orthorhombic LaYCoCu (Amm2) / r2SCAN with spin–orbit coupling / MAE per unit volume: 0.13 MJ/m³ / magnetic anisotropy energy (MAE): 0.076 meV per magnetic atom
rhombohedral AuSn2Sb (R3m) / r2SCAN+rVV10 / gold electric field gradient (Vzz): 2.90 ×10²¹ V/m² / electric field gradient asymmetry η at the gold nucleus: 0.00 / abs(CQ) for Au: 38.4 MHz / highest nuclear quadrupole resonance frequency of gold: 19.2 MHz